Relaxed structures from a DFT study of these cases:
- the reaction Sn(HCOO)* + F* + HCOOH(g) → Sn(HCOO)2* + HF(g) at a top Sn atom (originally bonded to 6 F) on SnF4(001)
- the reaction Sn(HCOO)2* + 2 F* → Sn vacancy + SnF2(HCOO)2(g) at a top Sn atom (originally bonded to 6 F) on SnF4(001)
- the reaction Sn* + 4 F* → Sn vacancy + SnF4(g) at a top Sn atom (originally bonded to 6 F) on SnF4(001)
- the reaction Sn* + 4 F* + 2 HCOOH(g) → Sn vacancy + SnF2(HCOO)2(g) + 2 HF(g) at a top Sn atom (originally bonded to 6 F) on SnF4(001)
- the etch reaction SnF4(s) + 2 HCOOH(g) → SnF2(HCOO)2(g) + 2 HF(g) of bulk SnF4 (I4/mmm)
- a top Sn atom (originally bonded to 6 F) carrying 1 HCOO (the surface has 1 F fewer) on SnF4(001)
- a top Sn atom (originally bonded to 6 F) carrying 2 HCOO (the surface has 2 F fewer) on SnF4(001)

They can include metastable forms and reference structures, such as a clean host or a free molecule. Learned potentials proposed many of the starting structures, and made any amorphous part.

A slab (C2F118H2O4Sn30), relaxed in r2SCAN+rVV10 with the first 40 atoms held:
156
Lattice="12.8433 0 0 0.0001 12.8432 0 0 0 30" pbc="T T F"
F 6.421 -0.001 6
F 2.568 1.284 6
F 11.558 2.568 6
F 7.705 3.852 6
F 3.853 5.136 6
F 0 6.421 6
F 8.99 7.705 6
F 5.137 8.99 6
F 1.284 10.274 6
F 10.274 11.558 6
Sn 6.421 -0.001 7.871
F 4.495 0.642 7.851
F 10.916 0.641 7.852
Sn 2.568 1.284 7.872
F 0.641 1.926 7.852
F 7.064 1.926 7.851
Sn 11.558 2.568 7.872
F 3.21 3.21 7.852
F 9.632 3.211 7.852
Sn 7.705 3.852 7.872
F 5.779 4.495 7.852
F 12.201 4.494 7.852
Sn 3.852 5.137 7.872
F 1.926 5.779 7.852
F 8.348 5.779 7.852
Sn -0.001 6.421 7.871
F 4.495 7.063 7.851
F 10.916 7.063 7.852
Sn 8.99 7.705 7.872
F 0.642 8.347 7.852
F 7.063 8.348 7.852
Sn 5.137 8.989 7.872
F 3.21 9.632 7.852
F 9.633 9.632 7.852
Sn 1.284 10.274 7.872
F 5.779 10.916 7.852
F 12.201 10.916 7.852
Sn 10.274 11.558 7.872
F 1.927 12.2 7.852
F 8.348 12.2 7.852
F 0.003 0.021 9.799
F 2.571 1.288 9.761
F 11.546 2.568 9.762
F 7.703 3.837 9.761
F 1.27 3.854 9.807
F 3.846 5.131 9.761
F 10.267 5.128 9.815
F 0 6.419 9.761
F 6.399 6.383 9.798
F 2.58 7.71 9.817
F 8.986 7.706 9.761
F 5.139 9.004 9.761
F 11.558 8.978 9.78
F 1.299 10.276 9.759
F 7.71 10.317 9.766
F 10.274 11.56 9.763
F 6.427 12.841 9.762
F 8.954 1.252 9.857
F 5.153 2.551 9.873
F 3.87 11.574 9.861
F 7.041 8.331 11.581
F 12.283 10.89 11.626
F 10.918 0.658 11.689
Sn 8.98 1.276 11.746
F 0.637 1.932 11.726
F 3.194 3.21 11.702
F 9.581 3.214 11.714
Sn 1.278 3.861 11.696
F 5.783 4.496 11.725
F 12.19 4.49 11.704
Sn 10.264 5.133 11.706
F 8.331 5.749 11.697
F 1.925 5.787 11.703
Sn 6.414 6.414 11.689
F 4.492 7.075 11.713
F 10.916 7.06 11.682
Sn 2.569 7.713 11.708
F 0.644 8.344 11.684
Sn 11.564 8.988 11.67
F 3.206 9.642 11.719
F 9.638 9.63 11.664
Sn 7.697 10.249 11.65
F 5.798 10.962 11.745
F 1.936 12.232 11.71
Sn -0.001 12.841 11.689
F 4.525 0.639 11.784
F 7.05 1.893 11.805
Sn 5.128 2.572 11.764
Sn 3.854 11.567 11.752
F 8.328 12.181 11.813
F 7.665 10.027 13.517
F 10.562 11.507 13.455
F 0.036 0.007 13.577
F 9.036 1.272 13.64
F 11.425 2.6 13.625
F 5.059 2.68 13.64
F 1.282 3.884 13.585
F 10.268 5.145 13.594
F 6.424 6.478 13.577
F 8.987 7.619 13.599
F 2.541 7.739 13.599
F 11.59 8.97 13.56
F 3.821 11.56 13.639
F 3.844 5.213 13.694
F 12.828 6.429 13.658
F 5.104 9.075 13.694
F 1.26 10.317 13.704
F 2.651 1.286 13.752
F 7.651 3.813 13.79
F 6.35 0.217 14.147
F 8.427 11.84 14.903
Sn 10.325 11.533 15.332
F 0.539 2.034 15.358
F 9.75 9.575 15.391
F 11.05 0.557 15.515
Sn 11.443 2.585 15.513
Sn 12.814 6.433 15.545
Sn 8.966 7.688 15.485
Sn 2.424 1.397 15.623
F 3.202 3.294 15.649
F 9.583 3.325 15.615
F 12.159 4.5 15.593
Sn 3.842 5.252 15.581
F 1.893 5.811 15.584
F 8.325 5.786 15.647
F 10.886 7.041 15.572
F 4.43 7.207 15.61
F 0.641 8.371 15.593
F 7.061 8.372 15.566
Sn 5.179 9.133 15.58
F 3.239 9.763 15.639
Sn 1.297 10.303 15.588
Sn 7.606 3.831 15.683
F 5.793 4.765 15.674
F 12.183 10.881 15.705
F 5.843 11.036 15.708
F 1.778 12.283 15.669
F 6.517 2.17 15.824
Sn 6.974 0.011 15.938
O 4.264 0.651 16.181
F 8.569 0.968 16.506
O 10.044 11.429 17.322
C 4.651 0.615 17.389
F 11.517 2.475 17.383
F 12.805 6.451 17.421
F 9.006 7.908 17.357
F 2.018 1.562 17.473
F 3.795 5.237 17.459
F 5.177 9.068 17.459
F 1.307 10.28 17.467
O 7.78 11.445 17.45
F 7.718 3.944 17.555
O 5.835 0.301 17.653
C 8.913 11.254 17.907
H 3.97 0.85 18.21
H 9.008 10.884 18.934
